Simulation summary

Crystal & Symmetry & Functional & Elastic stiffness constant C$_{44}$ [GPa] & Elastic stiffness constant C$_{55}$ [GPa] & Elastic stiffness constant C$_{66}$ [GPa] & Elastic stiffness constant C$_{15}$ [GPa] & Elastic stiffness constant C$_{25}$ [GPa] & Elastic stiffness constant C$_{35}$ [GPa] \\
\hline
MgZr$_{5}$P$_{6}$ & C2/m, No. 12 & DFT-r2SCAN & 101 & 102 & 79.4 & -35.4 & 36.8 & -0.5 \\